first Ge-Si hydrolysis transition state (SiGe cluster model Ge(OH)F2-SiH3, aqueous), 3 further explicit waters, in pure water, associative path; at this point: Ge-O forms and H transfer
functional: B3LYP-D4/C-PCM
Ge-Si distance (bond to the leaving group): 2.395 Å
magnitude of the imaginary frequency: 58 cm-1
Ge-O distance (forming bond): 2.090 Å
angle between the forming bond and the bond to the leaving group: 99 degrees